First-principles data

When Pb3SnC2Ge2 (space group Pmm2, #25) is calculated with DFT (PBEsol) (remark: without LO-TO splitting), the maximum zone-center phonon frequency (no LO-TO splitting) is 475 cm^-1.
We ran HSEsol+SOC on GaCuPtIr (space group F-43m, #216) and found that its near-Fermi-level density of states (DOS, window half-width ≈ 0.2 eV) is 0.265 states/eV per atom and its average electron speed at the Fermi level is 7.775 10⁵ m/s.